DFT results

Crystal & Symmetry & Case & Theory & Energy of substitution [eV] \\
\hline
FeSi2 & P4/mmm & Re substituting for Fe, 1 in 8 & MACE-MPA-0 (machine-learned potential) & 1.12 \\